Formula  Symmetry  Case  Method  Remark  Result
Ti2GeSi3  C2  (1 0 0) surface, 8.4 Å thick film  WC  -  density of states within about 0.2 eV of the Fermi level 0.485 states/eV per atom
LaCu2Sn2  P4/nmm  -  r2SCAN meta-GGA  doubtful  density of states within about 0.2 eV of the Fermi level 0.328 states/eV per atom
orthorhombic ruthenium diboride  -  (1 0 0) surface, 5.7 Å thick film  r2SCAN meta-GGA  -  density of states within about 0.2 eV of the Fermi level 0.333 states/eV per atom
TiWCr2C2  P4mm  (1 1 0) surface, 8.5 Å thick film  GGA-PBEsol  doubtful  density of states within about 0.2 eV of the Fermi level 0.706 states/eV per atom
Nb4FeSe8  C2/m  2D slab, 2L  PBE+D3(BJ)  doubtful  density of states within about 0.2 eV of the Fermi level 0.446 states/eV per atom
L10 TiGa  P4/mmm  (110) surface, 21.6 Å film  revPBE  -  density of states within about 0.2 eV of the Fermi level 0.800 states/eV per atom
InLiO  P4/mmm  -  GGA-PBEsol  -  density of states within about 0.2 eV of the Fermi level 0.163 states/eV per atom; mean Fermi velocity 7.409 10⁵ m/s
TaIrSi  Pnma  (0 1 0) surface, 3.8 Å thick film  r2SCAN meta-GGA  -  density of states within about 0.2 eV of the Fermi level 0.733 states/eV per atom
Ti3Pb  P6_3/mmc  (0001) surface, 4.7 Å thick film  GGA-PBEsol  -  density of states within about 0.2 eV of the Fermi level 1.986 states/eV per atom
TiNiSi2  Pmn2_1  (1 0 0) surface, 5.7 Å thick film  RPBE  -  density of states within about 0.2 eV of the Fermi level 0.715 states/eV per atom
delta′-niobium(III) nitride  P6_3/mmc  -  GGA-PBE  -  density of states within about 0.2 eV of the Fermi level 0.191 states/eV per atom; mean Fermi velocity 5.014 10⁵ m/s
L12 Ni3Pt  -  (1 1 1) surface, 6.3 Å thick film  GGA-PBE  -  density of states within about 0.2 eV of the Fermi level 1.854 states/eV per atom; spin polarisation near the Fermi level -74.38 %; largest spin moment on one atom 0.811 μB